1. W2Mo2S7Se [Pm]: GFN1-xTB (tight binding) (remark: doubtful: it relaxed to a cell whose proportions differ from the given one's by over 8%) lowest optical phonon at the zone centre (negative if imaginary) 22.77 cm⁻¹